1. a-InGaZnO4 at a low density of 4.75 g/cm³, Zn atom (bonded to 3 O and 1 H; to 3 O without the defect; 1.73 Å from the defect) at interstitial H (charge -1; as H on metal; nearest metals Ga at 1.7 Å, Zn at 1.7 Å, Zn at 3.4 Å, In at 3.6 Å and Zn at 3.6 Å): HSE06 on r²SCAN geometries (remark: such values missed their lab check; a learned potential made the glass; usually not the lowest form at this charge) zinc-67 quadrupolar coupling C_Q -30.9 MHz
2. In-Ga-Zn oxide (amorphous, 5:1:6 metal atomic ratio), Zn atom (bonded to 4 O at 1.95 to 2.12 Å), defect-free quenched configuration #2: r2SCAN (remark: such values missed their lab check; a learned potential made the glass) zinc-67 quadrupolar coupling C_Q 23.1 MHz, EFG tensor asymmetry 0.52
3. indium zinc oxide (amorphous, 1 In per 3 Zn), Zn atom (bonded to 3 O; 3.08 Å from the defect) at interstitial H (charge -1; as a hydroxyl; nearest metals Zn at 2.3 Å, Zn at 2.4 Å, Zn at 2.5 Å, Zn at 2.7 Å and Zn at 2.9 Å): r2SCAN (remark: such values missed their lab check; a learned potential made the glass; it may ionize in a larger cell; metals trap two of the electrons, and in HSE06 such forms are almost never as stable as charge +1; includes a lasting rearrangement of the glass) zinc-67 quadrupolar coupling C_Q 47.8 MHz, EFG tensor asymmetry 0.45
4. In-Ga-Zn oxide (amorphous, 1:1:4 metal atomic ratio), Zn atom (bonded to 4 O; 3.84 Å from the defect) at interstitial H (charge -1; as a hydroxyl; nearest metals Zn at 2.4 Å, Zn at 2.5 Å, Ga at 2.5 Å, Ga at 2.8 Å and In at 3.2 Å): r2SCAN (remark: such values missed their lab check; a learned potential made the glass; it may ionize in a larger cell; metals trap two of the electrons, and in HSE06 such forms are almost never as stable as charge +1; includes a lasting rearrangement of the glass) zinc-67 quadrupolar coupling C_Q 40.1 MHz, EFG tensor asymmetry 0.29
5. indium zinc oxide (amorphous, 5 In per 1 Zn), Zn atom (bonded to 5 O at 1.99 to 2.25 Å), defect-free quenched configuration #2: r2SCAN (remark: such values missed their lab check; a learned potential made the glass) zinc-67 quadrupolar coupling C_Q 21.4 MHz, EFG tensor asymmetry 0.79
6. amorphous In-Ga-Zn oxide (In:Ga:Zn = 1:1:2), Zn atom (bonded to 5 O; 3.59 Å from the defect) at an O vacancy (charge +2; the missing O was bonded to 2 Ga and 1 Zn; nearest metals Ga at 2.1 Å, Zn at 2.4 Å, Zn at 3.1 Å, Ga at 3.2 Å and Zn at 3.5 Å): HSE06 on r²SCAN geometries (remark: such values missed their lab check; a learned potential made the glass; the sign means little, as η is near 1) zinc-67 quadrupolar coupling C_Q -18.9 MHz
7. In-Ga-Zn oxide (amorphous, 5:1:3 metal atomic ratio), Zn atom (bonded to 4 O; 2.80 Å from the defect) at interstitial H (charge -1; as H on metal; nearest metals In at 1.8 Å, Ga at 2.0 Å, Ga at 2.6 Å, Zn at 2.8 Å and In at 3.4 Å): r2SCAN (remark: such values missed their lab check; a learned potential made the glass; usually not the lowest form at this charge) zinc-67 quadrupolar coupling C_Q 32.9 MHz, EFG tensor asymmetry 0.40
8. In-Ga-Zn oxide (amorphous, 4:2:3 metal atomic ratio), Zn atom (bonded to 5 O; to 4 O without the defect; 3.52 Å from the defect) at an O vacancy (charge +2; the missing O was bonded to 2 In, 1 Ga and 1 Zn; nearest metals Zn at 1.8 Å, Ga at 2.5 Å, In at 2.6 Å, In at 2.7 Å and Zn at 3.5 Å): r2SCAN (remark: such values missed their lab check; a learned potential made the glass; the structure isn't a minimum in HSE06) zinc-67 quadrupolar coupling C_Q 5.1 MHz, EFG tensor asymmetry 0.80